Simulation summary

- ScNi5 (space group P6/mmm, #191): r2SCAN meta-GGA bulk modulus B0 177 GPa
- BaPt4Al6 (space group P-6m2, #187): r2SCAN meta-GGA reflectivity (450 nm) 49 %, reflectivity (550 nm) 54 %, reflectivity (633 nm) 63 %, reflectivity (650 nm) 64 %
- LiPuClF4 (space group C2/m, #12): r2SCAN meta-GGA energy above the convex hull 9 meV atom⁻¹, crystal binding energy relative to isolated atoms 4.74 eV/atom, theoretical density 5.06 g/cm^3, SOC-corrected formation energy -3.386 eV/atom
- La4NiGe2 (space group P2_1/m, #11): r2SCAN meta-GGA principal EFG component Vzz at the Ni site 11.4 ×10²¹ V/m², asymmetry parameter η of the Ni EFG tensor 0.37, magnitude of the Ni quadrupole coupling constant 44.7 MHz, Ni NQR frequency ν_NQR (highest line) 22.8 MHz